DFT results

CuAlSeS [Cm] by DFT-PBEsol → bulk modulus B0 76 GPa
Ta₂WMoN₄ [Pmm2] by MACE-MPA-0 (machine-learned potential) → enthalpy of formation -0.7 eV atom⁻¹